DFT results

## MoC in P-6m2, Zr diffusion via vacancies, on Mo's site, paired with a vacancy of Mo
DFT-r2SCAN results
remark: this method missed its lab check
diffusion activation energy at constant vacancy concentration: 2.48 eV

## OH-terminated SiO2(101) (α-cristobalite, single silanols, 4.9 OH nm⁻²), etch step (*NH)SiF3 + HF(g) + H2O(g) → *NH2 + H2O(g) + SiF4(g) (HF breaking the last Si-N back bond, with H2O as the proton's relay), 1.63 nm² cell
HSE06-D3(BJ)//r2SCAN+rVV10 with a ωB97M-V cluster correction results
remark: r2SCAN+rVV10 missed its lab check on barriers; a lower path may exist; the reference surface relaxed to a lower form
energy of the transition state with respect to the infinitely separated reactants: -0.15 eV

## Si(111) surface with each outermost Si atom capped by one H atom, S atom (bonded to 2 Si of the surface) of adsorbed atomic S, coverage 0.87 per nm²
HSE06 ΔSCF on r2SCAN+rVV10 geometries results
remark: not checked against measurements; at best metastable, as a reacted form is lower; a bond of the surface opens
ΔBE(S 2p3/2) vs. gas-phase H2S (reference S bonded to 2 H): -3.94 eV

## 4H-SiC(0001), with one OH on each top Si atom, ordered monolayer of the silanetriol C6H8O3Si (O-H* + R-Si(OH)3 → O-Si(OH)2R* + H2O, R = phenyl)
optB88-vdW on rev-vdW-DF2 geometries results
remark: this kind of calculation missed its lab check; on the hexagonally stacked one of this polytype's two terraces; the silanes aren't cross-linked
packing density with the lowest energy per molecule among 3.49, 4.07 and 4.88: 3.49 molecules/nm²

## wurtzite GaN, S-Mn pair (S_N–Mn_Ga), net spin 3 μB at charge +2 and 4 μB at charge +1
r2SCAN + one-dimensional multiphonon theory with HSE06 coupling results
remark: the pair isn't bound at some charges; such values missed their lab check badly, and real capture can be far faster
direct NMP hole capture cross section, 300 K, charge state +1: 8.8e-18 cm²

## Ru2Al3 in I4/mmm, Os2Al3-type structure, in shear on (010) along [100], other stresses relaxed
DFT-r2SCAN results
remark: not checked against measurements; in r2SCAN an instability sets in before the peak
critical engineering shear strain at the stress peak: 32.4 %

## non-crystalline Al2O3 bearing 7.2 fluorine atoms per nm², etch step HBr(g) → Br (on 1 Al) + H (on 1 O), with the surface's O-Al and O-Al parted (HBr splitting its H-Br bond, starting over Al and O), 1.11 nm² cell
r2SCAN+rVV10 results
remark: not checked against measurements; one patch of a glass that a learned potential made; other bonds change too; the surface is metastable, as it has a lower form
energy of the same dissociation from the separated reactants to its lowest product found, which may be bonded otherwise than in the equation: -1.55 eV

## freestanding Hf0.5Zr0.5O2 membrane with (101) faces and 6 cation layers, derived from the tetragonal P42/nmc polymorph, indexed on a 3.6 × 3.6 × 5.2 Å cell, Hf and Zr in alternate planes, with 2 H2O taken up on each face, doped with 2 La for Hf and 1 O vacancy per 45 Å² cell, dopants in the middle layers
r2SCAN+rVV10 results
remark: not checked against measurements; the doped film is only metastable; sensitive to the arrangement of H; the k-mesh can miss a band edge
IP (face with the higher vacuum level prior to doping): 6.85 eV
IE on the side of the slab with the lower vacuum level before doping: 6.59 eV
EA on the side with the higher vacuum level before dopant incorporation: 2.82 eV
electron affinity on the side that had the lower vacuum level in the undoped film: 2.56 eV
calculated energy band gap (counting any surface states): 4.03 eV

## single F-for-O substitution in an amorphous oxide with cation composition In:Ga:Zn = 1:1:2, at an O site originally bonded to Ga at 1.83 Å, Zn at 1.95 Å, Zn at 1.97 Å, Zn at 2.05 Å
DFT-HSE06 results
remark: a learned potential made the glass; not checked against measurements; one site in one model
Fermi level, counted upwards from the conduction band minimum, at which the ion takes two electrons and parts into a neutral O vacancy and a distant ion (charge +1): 0.32 eV

## fluorinated monoclinic HfO2(-111), with 18.3 F per nm², surface Hf atom (bonded to 4 O and 4 F; 2.4 Å below the adsorbate-free surface's top heavy atom; one of 3 alike) beside intact adsorbed Ta(NMe2)5, coverage 0.76 per nm²
r2SCAN on r2SCAN+rVV10 geometries results
remark: the surface is metastable, as it has a lower form; a bond of the surface opens
initial-state Bader charge of Hf (no core hole): 2.71 e
peak-to-peak variation of the initial-state hafnium 4f7/2 shift among like atoms: 0.21 eV

## zincblende InP, P-Cd pair (P_In–Cd_In), charge +1, Cs symmetry, local vibrational mode: the 5th highest of 9 found about its light atoms, mostly of atoms other than the defect's P, in a phonon gap
DFT-r2SCAN results
remark: further local modes may be missing
max. E_kin(atom)/E_kin(mode) among the 3 P atoms at 2.27 Å from the defect P: 0.27
E_kin(atom)/E_kin(mode) for P at 2.27 Å from the defect P (rank 2 of 3 such atoms, largest share first): 0.25
fraction of the mode's kinetic energy on one P atom 2.27 Å from the defect P (3rd largest among 3 such atoms): 0.23
modal kinetic energy fraction (one P at 2.23 Å from the defect P): 0.15

## HfSi2 in Cmcm, free-standing [100] nanowire (d = 0.82 nm), 12 atoms per repeat, as Hf4Si8
RPBE on rescaled r2SCAN geometries results
remark: partly reconstructed from the ideal cut
N(EF): 0.728 states/(eV atom)

## bare Rh(111) slab, surface Rh atom (bonded to 9 Rh, and to C of the adsorbate; 0.1 Å above the adsorbate-free surface's top heavy atom; one of 2 alike) beside the adsorbed product of the step Ni(CO)4 → Ni(CO)3* + CO*, coverage 1.01 per nm²
r2SCAN on r2SCAN+rVV10 geometries results
remark: the product may have lower forms
initial-state Bader charge of Rh (no core hole): 0.05 e
q_Bader(Rh) with the core hole (hole charge included): -0.08 e

## vacant O site near the boundary between non-crystalline La2O3 and non-crystalline HfO2, 5.4 Å into the amorphous HfO2 from interface 1, at a site bonded to 3 Hf
HISS results
remark: one site in one model; the carrier is trapped on other atoms nearby; not converged with the cell's size; the same calculation in HSE06 missed its lab check
effective correlation energy U (negative for negative-U behavior), charge state 0: 0.98 eV

## Al3V in I4/mmm, vacancy-C pair (v_Al–C_i), vacancy on the 2b Al site, D022 structure
PBEsol + defect scattering theory results
remark: not checked against measurements; only the initial slope, as a whole at.% may add far less
orientationally averaged specific residual resistivity (dilute limit): 61.5 μΩ cm per at.%

## amorphous ternary oxide containing indium and gallium in a mole ratio of 2 to 1, O atom (neighbours In at 2.10 Å (which has 5 O), In at 2.12 Å (6 O), In at 2.13 Å (5 O), In at 2.56 Å (6 O); 2.59 Å from the defect) at interstitial H (charge -1; as H on metal; nearest metals Ga at 1.5 Å, In at 2.5 Å, Ga at 2.6 Å, Ga at 3.1 Å and In at 3.4 Å)
r2SCAN ΔSCF results
remark: not checked against measurements; a learned potential made the glass; usually not the lowest form at this charge; includes a lasting rearrangement of the glass; without the cell's charged background, about 0.2 eV higher per unit of positive charge
oxygen 1s core-level binding energy minus its mean value in the film without defects: -0.39 eV